Computed values

According to r2SCAN, tungsten interstitial migration in iridium oxide in P4₂/mnm, no. 136 (remark: not checked against measurements) has a diffusion barrier along [001] of 0.67 eV, a barrier to long-range 3D migration of 1.23 eV, an E_sol of W at the highest saddle point (μ_W = E_bulk) of 3.12 eV, a ΔE (true interstitial − most stable form, on a host atom's site) of 0.14 eV and a direct interstitial hopping barrier (no intermediate substitutional configuration) of 0.53 eV.
According to r2SCAN, an O atom (bonded to 1 In and 2 Ga; 3.46 Å from the defect) at interstitial H (charge +1; as a hydroxyl; nearest metals Ga at 2.4 Å, Ga at 2.5 Å, In at 2.6 Å, In at 2.9 Å and In at 3.1 Å) in amorphous In-Ga-O with In:Ga = 1:2 (remark: not checked against measurements; a learned potential made the glass; without the cell's charged background, about 0.2 eV higher per unit of positive charge; with the core hole its sign may differ) has an O 1s XPS binding energy shift (initial-state approximation) referenced to the mean of all O sites in the defect-free film of 0.44 eV and an initial-state O 1s core-level shift (CLS) from the same atom's binding energy in the pristine structure of 0.42 eV.
According to ωB97X-D3(BJ), gaseous AlH2(NH3)⁺ (singlet, cation of: amminedihydridoaluminium) has a ZPVE of 1.433 eV, a lowest vibrational frequency in the harmonic approximation of 46 cm^-1 and a highest harmonic vibrational frequency of 3530 cm^-1.
According to HSE06 ΔSCF on r2SCAN+rVV10 geometries, a Si atom (in C3H9Si; bonded to 3 C, and to O of the surface) of reacted SiMe3(NHSiMe3) (split into C3H9Si (on O) and C3H10NSi (on Hf)) on clean m-HfO₂(1̄11) (0.76 nm⁻² coverage) (remark: not checked against measurements; other products may be lower) has a core-level Si 2p3/2 binding-energy shift (relative to Si bonded to N and 3 C in gaseous SiMe3(NHSiMe3)) of 0.28 eV.
At the HSE06 level, a silicon vacancy near the interface between SiO₂ and Si₀.₇₅Ge₀.₂₅(001) strained to the Si lattice (in the Si₀.₇₅Ge₀.₂₅, 8.9 Å away from interface 2, site bonded to 1 germanium and 3 silicon atoms) (remark: one site in one model) shows a M_tot (spin) for charge state 0 of 0.00 Bohr magnetons and a closest Si–Si distance across the vacancy at charge 0 of 2.84 angstrom.
According to LDA, antipolar orthorhombic (Pbca) Hf0.5Zr0.5O2 with Gd on 6.25% of the cation sites and compensating vacancies on 1.56% of the O sites (clamped to the polar phase's (111) plane at +1% biaxial strain, in its own lowest orientation, one quasi-random Hf15Zr15Gd2O63 cell) (remark: not checked against measurements) has an energy relative to the polar orthorhombic Pca2_1 film of -11.3 meV per formula unit.
According to HSE06-D3(BJ)//r2SCAN+rVV10, the reaction Mo(PhEt)* + H2 → MoH(PhEt·H)* on amorphous Si3N4 with 4.3 NH2 and 4.3 NH per nm², carrying the product of Mo(PhEt)2 → Mo(PhEt)* + PhEt (1.16 nm² supercell) (remark: not checked against measurements; its edge-sharing tetrahedra may be unusually reactive; one patch of a glass that a learned potential made; other bonds change too; the path runs on past a lower product; the precursor's own reaction is doubtful; the reference surface relaxed to a lower form; the slab has a lower form) has an adsorbed-product state energy with respect to the isolated reactants of 0.45 eV.
According to TASK on r2SCAN geometries, B-doped Si₃Ge (P-4m2, 2.08% of Si sites substituted, 7.5×10²⁰ cm⁻³) (ordered alloy, periodic array of neutral dopants, site beside 4 Si, at the undoped r2SCAN lattice, site symmetry -42m, no spin-orbit coupling) (remark: the same calculation in HSE06 missed its lab check; another form is close in energy, and other methods may prefer it) has a hole optical effective mass along c from the rigid bands of the pristine host at equal carrier density of 0.314 m_0 and a hole optical effective mass perpendicular to c from the rigid bands of the pristine host at equal carrier density of 0.315 m_0.
At the r2SCAN+rVV10 level, polar Pca2₁ HfO₂ with cation-site Nb and anion-site N fractions of 12.5% and 6.25% respectively (zero stress, one Hf₂₈Nb₄O₆₀N₄ SQS supercell, coherent switching path through the t-phase) (remark: the tetragonal structure is distorted) shows a transition-state cell volume normalized per cation site of 33.19 Å^3 and a computed bandgap (at the transition state) of 2.97 eV.
At the optB88-vdW//rev-vdW-DF2 level, SiH₄ adsorbed on the Mo(111) surface (remark: the same calculation in rev-vdW-DF2 missed its lab check on binding energies; some starts fell apart, so it may be short-lived) shows a harmonic-oscillator adsorption free energy at 10 Pa, 200 °C of -0.28 eV, a harmonic-oscillator adsorption free energy at 10 Pa, 300 °C of -0.07 eV and a harmonic-oscillator adsorption free energy at 10 Pa, 400 °C of 0.14 eV.
According to HSE06 on r2SCAN+rVV10 geometries, layered hexagonal (held flat) Al0.67Sc0.33N with Y on 12.5% of the cation sites (stress-free, one quasi-random Al26Sc16Y6N48 cell) (remark: not checked against measurements) has a VBO vs. wurtzite phase, anion-site alignment of 1.22 eV and a ΔE_c relative to wurtzite (anion-aligned) of -0.75 eV.
At the scalar-relativistic r2SCAN level, an isolated pair of neutral Cr and Mn atoms (lowest electronic state found, spin-unrestricted) shows a number of excess majority-spin electrons at a distance of 1.2 Å of 1 and a number of excess majority-spin electrons at a distance of 1.3 Å of 1.
According to r2SCAN+rVV10, wurtzite AlN alloyed with Sc at 25% of the cation sites ((0001) film, -3% epitaxial strain, one Al₃₆Sc₁₂N₄₈ SQS supercell) (remark: not checked against measurements) has an a of 3.124 angstrom and a c-axis lattice parameter of 5.141 angstrom.
At the r2SCAN on rescaled PBEsol geometries level, a self-supporting film (orientation (101̄0), thickness 0.43 nm) of cobalt in P6₃/mmc, no. 194 (4 atomic layers thick, outermost Co layer on each side 0.71 Å from the subsurface layer before relaxation) (remark: not checked against measurements) shows an E − E_bulk per atom at 0 K of 0.717 eV/atom and an excess energy normalized by the nominal surface area at 0 K of 2.32 J m⁻².
According to rev-vdW-DF2, the reaction TaCp(CO)3* → TaCp(CO)2* + CO* on Si-terminated TaSi2(10-12) (remark: this method puts whole depositions too far uphill; the surface itself rearranges) has a ΔE_rxn (species adsorbed separately) of -0.57 eV.
At the r2SCAN on HSE06 geometries level, Cu on Zn's site next to a vacancy of Zn in wurtzite ZnO in P63mc (charge -2, spin 1/2, about Cs symmetry, nucleus: O with 3 Zn at 1.95 to 1.96 Å and 1 Cu at 2.08 Å, 2.08 Å from the atom with the most spin, mean of 2 alike) (remark: in a test radical the isotropic part was over 25% off the all-electron value) shows an isotropic hyperfine interaction with the oxygen-17 nucleus of -26.3 MHz and a ¹⁷O anisotropic HFCC A_aniso (A∥ = A_iso + 2A_aniso) of -8.80 MHz.